Simulation summary

Sr6Ag16N in Im-3m by DFT (r2SCAN) -> imaginary part of the interband dielectric function at 3 eV 4.3, imaginary part of the interband dielectric function at 5 eV 3.8
LaCrOS$_{2}$ in Pnma, No. 62 by DFT (r2SCAN) -> mean atoms-in-molecules (AIM) charge on La 2.05 e, mean atoms-in-molecules (AIM) charge on Cr 1.49 e, mean atoms-in-molecules (AIM) charge on O -1.30 e, mean atoms-in-molecules (AIM) charge on S -1.12 e
YMnCo4 in F-43m by DFT (r2SCAN) -> imaginary part of the interband dielectric function at 0.5 eV 29, imaginary part of the interband dielectric function at 0.75 eV 39, imaginary part of the interband dielectric function at 1 eV 47, imaginary part of the interband dielectric function at 1.25 eV 52, imaginary part of the interband dielectric function at 1.5 eV 36, imaginary part of the interband dielectric function at 2 eV 24
CaAg$_{5}$Zn$_{7}$ in Imm2, No. 44 by DFT (r2SCAN) -> spectral width of the hyperbolic regime 0.00 eV, mean imaginary part of the interband dielectric function from 800 to 2500 nm 60